First-principles data

amorphous mixed oxide of indium, gallium and zinc in the atomic proportions 4:1:1, O atom (bonded to 3 In and 1 Zn; 3.39 Å from the defect) at interstitial H (charge +1; as a hydroxyl; nearest metals In at 2.5 Å, In at 2.6 Å, In at 2.6 Å, In at 2.7 Å and Ga at 2.8 Å) by r²SCAN (remark: not checked against measurements; a learned potential made the glass; without the cell's charged background, about 0.2 eV higher per unit of positive charge; with the core hole its sign may differ) -> initial-state O 1s binding-energy shift (relative to its element's mean in the defect-free film) 0.09 eV, initial-state O 1s binding-energy shift (relative to the same atom without the defect) 0.14 eV
non-crystalline In-Zn oxide of metal composition In:Zn = 1:5, O atom (bonded to 2 In and 2 Zn; 3.80 Å from the defect) at interstitial H (charge +1; as a hydroxyl; nearest metals In at 2.5 Å, Zn at 2.5 Å, Zn at 2.6 Å, Zn at 2.8 Å and Zn at 2.8 Å) by HSE06 on r²SCAN geometries (remark: such values missed their lab check; a learned potential made the glass; includes a lasting rearrangement of the glass) -> quadrupole coupling C_Q of ¹⁷O 2.85 MHz
alpha-Al₂O₃, zinc–hafnium complex (Zn_{Al}–Hf_{Al}), charge -1, spin 1/2, about C1 symmetry, nucleus: Al with 6 O at 1.85 to 2.00 Å, 3.52 Å from the atom with the most spin by PBEsol on HSE06 geometries -> quadrupole coupling eQVzz/h of ²⁷Al -4.93 MHz, net spin on the atom (in its Voronoi cell) 0.004 electrons
diamond cubic Si, sulfur–gold complex (S_{Si}–Au_{Si}), total magnetic moment 1 μB for q = 0 and 0 μB for q = -1 by HSE06 (remark: such energies were too low in their lab check) -> vertical photoionization energy (electron release from charge -1) 0.31 eV, vertical emission energy if radiative (hole capture at charge -1) 0.83 eV, vertical photoionization energy (hole release from charge 0) 1.11 eV
5-atom niobium nucleus on the clean RuAl(110) surface, unreacted with the surface by r²SCAN+rVV10 (remark: this method missed its lab check; the program warned about an electronic state; the slab's magnetism may be an artefact) -> energy of the heaped or upright form less the flat-lying form 1.33 eV
bixbyite In2O3 (space group Ia-3), C on O's site next to Ga on In's site, charge +4, C1 symmetry, local vibrational mode: the 2nd highest of 3 found about its light atoms by HSE06 at r²SCAN's lattice (remark: its lab check passed, but had no case like this; the defect has a further local mode, which wasn't calculated) -> harmonic wavenumber 1443 cm-1
gaseous methylamine (MeNH2), C atom (bonded to 3 H and N), one molecule in free space by all-electron r²SCAN ΔSCF on r²SCAN+rVV10 geometries -> core-level C 1s binding-energy shift (relative to C bonded to 4 H in gaseous CH4) 0.75 eV
the reaction Co(EtCp)2(g) + 2 SiH3N(CH3)2(g) → CoSi2(s) + 2 cyclo[C(CCH2)CHCHCHCH](g) + 2 CH3NCH2(g) + 7 H2(g) by ωB97M(2) with measured sublimation enthalpies and rev-vdW-DF2's formation energy of the solid (remark: the same calculation in ωB97M-V missed its lab check) -> reaction enthalpy at 298 K 8.10 eV
gaseous IrCl(NH2), name: amidochloroiridium by binary-encounter-Bethe (BEB) theory on G0W0 levels//ωB97X-D3(BJ) (remark: not checked against measurements; a ground state's spin is unsure) -> peak total electron-impact ionization cross section 13.4 Å², electron energy at the peak of the ionization cross section 70 eV
clean AlN(101̄0) surface, reaction Ga(C2H5)3(g) → Ga(C2H5)2* + C2H5* (dissociative adsorption; Ga(C2H5)2 goes to the N atom and C2H5 to the Al atom) at two top atoms that face each other across a trough (bare Al and bare N), A = 1.23 nm² per surface cell by r²SCAN+rVV10 -> Bader charge of the reacting Al atom at the transition state 2.47 e, Bader charge of the reacting N atom at the transition state -2.31 e, Bader charge of the reacting Ga atom at the transition state 1.34 e, Bader charge of the reacting C atom at the transition state -0.69 e
cluster of 6 tungsten atoms on hydroxylated monoclinic HfO₂(1̄11) with terminal and bridging OH densities of 2.3 and 2.3 per nm², most stable configuration found, no reaction with the surface by rev-vdW-DF2 (remark: the same calculation in r2SCAN+rVV10 missed its lab check; rests on an intact structure that is metastable against reacting with the surface; a lower structure may have been missed) -> binding energy per atom against isolated adatoms (positive if bound) 3.20 eV, energy to detach one atom as an isolated adatom 3.98 eV, energy per atom relative to the bulk metal 2.84 eV, binding energy per atom against free atoms (positive if bound) 5.89 eV, energy to split into adsorbed clusters of 4 and 2 atoms 5.31 eV, energy to split into adsorbed clusters of 3 and 3 atoms 5.60 eV
Al2Ti (space group Cmmm), antisite disorder, long-range order parameter -0.01, where 1 is ordered and 0 random, begun with parallel moments by LDA on PBEsol geometries (remark: relaxed without spin) -> mean size of an atom's magnetic moment 0.00 μB, largest size of an atom's magnetic moment 0.00 μB
α-GaN, magnesium–iron complex (Mg_{Ga}–Fe_{Ga}), charge 0, spin 2, about Cs symmetry, nucleus: Ga with 4 N at 1.94 to 1.96 Å, 3.21 Å from the atom with the most spin, mean of 2 alike by PBEsol on HSE06 geometries -> quadrupole coupling eQVzz/h of ⁶⁹Ga 8.08 MHz, net spin on the atom (in its Voronoi cell) 0.016 electrons
perovskite cell of 8 BaTiO₃ units with co-substitution of 3 Ba by La and 3 Ti by Al, one special quasirandom structure, relaxed to σ = 0, space group Cm, pseudocubic a ≤ b ≤ c, single-domain, T = 0 K, constant strain by LDA (remark: the same calculation in r2SCAN+rVV10 missed its lab check; the cell is polar, so this may be a frozen ferroelectric's response) -> permittivity between fields of ±1 MV/cm (along c) 105, polarization induced by 1 MV/cm (along c, in the stiffer sense) 9.04 μC/cm², energy density stored at 1 MV/cm (along c, in the stiffer sense) 4.03 J/cm³, polarization induced by 1 MV/cm (along c, in the softer sense) 9.34 μC/cm², energy density stored at 1 MV/cm (along c, in the softer sense) 4.16 J/cm³
initially bare tetragonal SrTiO3(001), TiO2-ended, after replacing 9.9 O per nm² by S, surface area of 1.21 nm² per cell by r²SCAN+rVV10 (remark: a rebuilt layer, which a real surface needn't reach; from a provisional projection) -> mean ICOHP of the intact back bonds to O before the modification (surface Ti bonded to 1 S of the added atoms) -4.53 eV, mean ICOHP of the intact back bonds to O after the modification (surface Ti bonded to 1 S of the added atoms) -4.58 eV
breaking of the Si-C bond in a cluster model of SiC or SiCO, Si(OH)₃-CH₂Si(OH)₃, through acid hydrolysis with H₃O⁺ in water, 3 additional explicit water molecules, 1 M etchant, dissociative pathway by r²SCAN-D4/SMD//B3LYP-D4 (remark: this method missed its lab check; no saddle was found, so a constrained structure stands in for it; probably too high, as the hydronium must stay beside the bond) -> Gibbs energy of the third transition state relative to the separated reactants (Si-O forms and H transfer, 25 °C) 137.5 kJ/mol
α-quartz SiO2 (space group P3221), Tc on Si's site, charge 0, spin 1/2, about C2 symmetry, nucleus: Tc with 4 O at 1.85 to 1.86 Å, part of the defect and with the most spin by HSE06 (remark: the ground state is unsure) -> net spin on the atom (in its Voronoi cell) 0.755 electrons, net s spin on the atom (in its PAW sphere) 0.001 electrons, net p spin on the atom (in its PAW sphere) -0.001 electrons, net d spin on the atom (in its PAW sphere) 0.747 electrons
Ca1 F2 (space group No. 225), rhodium on the calcium site (Rh_{Ca}) by G0W0 from r²SCAN + r²SCAN relaxation energies (remark: less sure for a partly filled d or f shell; an unsure finite-size correction; a charge may not be stable; the host's gap may be too narrow; not converged with the cell's size; not checked against measurements) -> transition level above valence band (-2/-3) 10.08 eV
B1 MgO, vanadium on the magnesium site, charge +1, spin 1, about D4h symmetry, nucleus: V with 6 O at 2.02 to 2.08 Å, part of the defect and with the most spin by DD-PBE0 on HSE06 geometries (remark: transition-metal guests' couplings missed their lab check; the orbital term is left out, and may be large) -> isotropic ⁵¹V hyperfine coupling a -135 MHz, axial ⁵¹V hyperfine coupling b (A∥ = a + 2b) 54.4 MHz
nitrogen vacancy near the Al₂O₃/GaN(0001) interface, at a depth of 4.1 Å in GaN, measured from interface 1 between its Ga face (0001) and Al₂O₃ by HISS (remark: one site in one model; shallow levels aren't counted) -> stable charge with the Fermi level at the VBM of GaN 3 e, stable charge with the Fermi level at the CBM of GaN -1 e
Ti(N(CH3)2)2Cl2 adsorbed on Si-terminated C54-TiSi2(111) precovered with 13.9 H per nm², 1.36 nm² cell by r²SCAN+rVV10//rev-vdW-DF2 (remark: the same calculation in rev-vdW-DF2 missed its lab check on clean surfaces; the surface itself rearranges; may include a further rebuilding of the surface) -> adsorption energy (negative if bound) -0.69 eV
pristine monoclinic ZrO₂(1̄11), etch step *OH + *OH → *O + H2O(g) (H2O forming from OH and a neighbouring OH; once the site has reacted with 2 HCl), surface area of 1.33 nm² per cell by HSE06-D3(BJ)//r²SCAN+rVV10 (remark: not checked against measurements; the initial surface may have a lower form) -> activation barrier 1.65 eV, reverse barrier (from the adsorbed products) 0.67 eV
a-W₆₀Si₁₅N₂₅, prepared by the melt-quenching technique by r²SCAN on PBEsol geometries (remark: a learned potential made the glass) -> rough share of the projected density of states at the Fermi level (on W) 92 %, rough share of the projected density of states at the Fermi level (on Si) 2 %, rough share of the projected density of states at the Fermi level (on N) 5 %
solid Ni(thd)2(tmeda), molecular crystal, space group P21/c, 4 formula units per primitive cell by rev-vdW-DF2 -> density 1.159 g/cm³, lattice constant along the unique axis 18.767 Å